{"compound": "Al2In2PAsSb2", "space_group": "Cm, no. 8", "system": "-1.5% uniaxial deformation along [100], cell otherwise fixed", "method": "DFT (r2SCAN)", "remark": "without LO-TO splitting", "highest Γ-point phonon frequency [cm-1]": 362}
{"compound": "NaInSnF6", "space_group": "P312, no. 149", "method": "PET-MAD-S 1.6 (machine-learned potential)", "remark": "without LO-TO splitting", "highest Γ-point phonon frequency [cm-1]": 539}